First-principles data

crystal, space group, case, method, remark, result
indium gallium zinc oxide (InGaZnO4), No. 10, "Al_Ga-O_i complex, Ga and Zn ordered in rows, charge -2", r2SCAN, -, "Bader charge of one O atom 3.0 Å from the defect center (lower value of the 2 types at that distance) -1.44 e; net Bader charge of one oxygen atom located 3.0 Å from the center of the defect, for the higher-valued of 2 kinds of site there -1.31 e; mean net Bader charge of 2 oxygen atoms located 3.2 Å from the center of the defect (algebraically lower of 2 site types there) -1.42 e; net Bader charge of one oxygen atom located 3.2 Å from the center of the defect, for the higher-valued of 2 kinds of site there -1.30 e; average Bader charge of 2 O atoms 3.7 Å from the defect center -1.31 e; QTAIM charge of a single Zn atom 3.8 Å away from the defect centre 1.36 e"
"hydroxylated monoclinic HfO2(001), with 7.6 bridging OH per nm²", -, "surface O atom (bonded to H and 2 Hf, and to Hf of the adsorbate; level with the adsorbate-free surface's top heavy atom) beside the adsorbed product of the step O-H* + Hf(NEtMe)4 → O-Hf(NEtMe)3* + HNEtMe, coverage 0.95 per nm²", r2SCAN on r2SCAN+rVV10 geometries, the product may have lower forms, ground-state Bader charge of O -1.33 e; Bader charge of O with the core hole (hole charge included) -0.87 e
alpha-quartz SiO2, No. 154, "S_O-O_i complex, charge 0", r2SCAN, -, average Bader charge of 3 O atoms 3.1 Å from the defect center -1.61 e; average Bader charge of 2 O atoms 3.2 Å from the defect center -1.62 e; QTAIM charge of a single O atom 3.5 Å away from the defect centre -1.62 e; average Bader charge of 2 Si atoms 3.5 Å from the defect center 3.23 e; average Bader charge of 2 O atoms 3.8 Å from the defect center -1.62 e
MgO, Fm-3m, "Al on Mg's site next to interstitial H, charge 0", r2SCAN, -, average Bader charge of 2 O atoms 3.4 Å from the defect center -1.65 e; QTAIM charge of a single Mg atom 3.5 Å away from the defect centre 1.68 e; QTAIM charge of a single O atom 3.6 Å away from the defect centre -1.69 e; QTAIM charge of a single Mg atom 4.5 Å away from the defect centre 1.66 e; QTAIM charge of a single Mg atom 5.1 Å away from the defect centre 1.66 e
"p(2×1)-O/Mo(110) (0.5 ML, threefold hollow)", -, "surface O atom (bonded to 3 Mo, and to Mo of the adsorbate; 0.1 Å above the adsorbate-free surface's top heavy atom; one of 2 alike) beside reacted MoCl5 (split into Cl4Mo (on Mo and O) and Cl (on Mo)), coverage 0.89 per nm²", r2SCAN on r2SCAN+rVV10 geometries, other products may be lower, ground-state Bader charge of O -1.17 e; Bader charge of O with the core hole (hole charge included) -0.79 e; CLS_max − CLS_min for O 1s over like atoms (initial state) 0.08 eV
"Si0.5Ge0.5(100), with OH on each dimer's Si and H on its Ge, on alternate sides of the row", -, "surface O atom (bonded to Si, and to Hf of the adsorbate; level with the adsorbate-free surface's top heavy atom) beside the adsorbed product of the step O-H* + HfCl4 → O-HfCl3* + HCl, coverage 0.82 per nm²", r2SCAN on r2SCAN+rVV10 geometries, one random arrangement of the alloy; the product may have lower forms, ground-state Bader charge of O -1.41 e; Bader charge of O with the core hole (hole charge included) -0.84 e
"OH/H-terminated Si(100)-(2×1) (one of each per dimer, all OH on the same side of the dimer row)", -, "O atom (in C2HF3O2; bonded to C, and to Si of the surface) of reacted CF3COOH (inserted into a surface Si-Si bond), coverage 0.85 per nm²", r2SCAN on r2SCAN+rVV10 geometries, other products may be lower, ground-state Bader charge of O -1.40 e; Bader charge of O with the core hole (hole charge included) -0.82 e; Bader electrons gained by the adsorbate upon core-hole creation (overestimates the charge transfer) 0.30
bare α-Al2O3 (0001) substrate, -, "surface O atom (bonded to 3 Al, and to Hf of the adsorbate; 0.1 Å below the adsorbate-free surface's top heavy atom; one of 3 alike) beside the adsorbed product of the step Hf(NEtMe)4 → Hf(NEtMe)3* + NEtMe*, coverage 0.73 per nm²", r2SCAN on r2SCAN+rVV10 geometries, the product may have lower forms, ground-state Bader charge of O -1.61 e; Bader charge of O with the core hole (hole charge included) -0.94 e; CLS_max − CLS_min for O 1s over like atoms (initial state) 0.35 eV